TiHf3C3N [R3m] was studied in PBE, where its density of states within about 0.4 eV of the Fermi level equals 0.153 states/eV per atom.
Co substituting for Fe in TiFe [Pm-3m] (6.25% Co) was studied in PBEsol, where its density of states within about 0.4 eV of the Fermi level equals 0.464 states/eV per atom.